Formula & Space group & Theory & Theoretical VBM–CBM gap [eV] \\
\hline
Al3O3N & R-3m & HSE06 & 5.86 \\
monoclinic Na$_{15}$Ba$_{12}$MoAs$_{16}$ & No. 8 & HSE06 & 0.00 \\